hexagonal La$_2$GaAl$_2$Pb (space group P$\bar{6}$m2, #187); PET-MAD-S 1.6 (machine-learned potential); formation enthalpy -0.60 eV atom⁻¹
tetragonal LaCu$_2$O$_4$ (space group I4$_1$/a, #88); GAM (remark: doubtful: it includes the strain energy of another functional's geometry); formation enthalpy -1.27 eV atom⁻¹
trigonal Pd$_2$Au$_2$Sn (space group P3m1, #156); OFR2 (remark: doubtful: it includes the strain energy of another functional's geometry); formation enthalpy -0.20 eV atom⁻¹
tetragonal NbCrF$_6$ (space group P4/mmm, #123); PBEsol (remark: doubtful); formation enthalpy -2.63 eV atom⁻¹
orthorhombic Sb2Se3 (space group Pnma); mBEEF (remark: doubtful: it includes the strain energy of another functional's geometry); formation enthalpy -0.18 eV atom⁻¹; vs experimental value: formation enthalpy = -127 kJ/mol (orthorhombic)
trigonal ordered In$_{0.5}$Ga$_{0.5}$N (space group P$\bar{3}$m1, #164); LDA (remark: doubtful: it includes the strain energy of another functional's geometry); formation enthalpy -0.12 eV atom⁻¹
rhombohedral Zr$_6$Zn$_7$ (space group R$\bar{3}$m, #166); LDA (remark: doubtful: it includes the strain energy of another functional's geometry); formation enthalpy -0.29 eV atom⁻¹
Tl2RbAsF6 (space group Fm-3m); MS-PBEl; formation enthalpy -1.92 eV atom⁻¹